First-principles data

crystal	space group	system	theory	remark	result
rhombohedral FeF3	R-3c	Cl substituting for F, 1 in 24	WC	not the ground state	net spin magnetization integrated over the cell 39.92 Bohr magnetons; largest atomic spin magnetic moment 4.175 Bohr magnetons
AlAs2Ga5N4	P3m1	C incorporated on the N sublattice (C_{N}) (site 2 of 4), 1 in 12	LAK	doubtful: it includes the strain energy of another functional's geometry	substitutional energy 0.9 eV